Crystal  System  Method  Remark  Wcl inside TiSi2 (interfacial TiSi2 layer stays attached) [J/m2]
coincidence interface of C54 TiSi2(001) with Ti-terminated TiN(111)  matched at 7:19 surface cells, rotated by 4.2°, TiN strained by -3.1% and -3.6%, with a the shortest axis and c the longest  PBEsol  not checked against measurements; an idealized interface; the partner is strained, as a thick film wouldn't be; the interface was relaxed in a higher electronic state; its electronic or magnetic state is unsure  3.34